Calculated properties

HSE06+D3 run on In7GaSe5S3 in P3m1, at a pressure of 4.5 GPa finished: volume = 24.9 Å³ per atom
r2SCAN+D3(BJ) run on C6H16Al2Cl4N2 in P-1, at 1 GPa finished: longest distance from Cl to its first shell of neighbours = 2.111 Å, change in volume = -6.829 %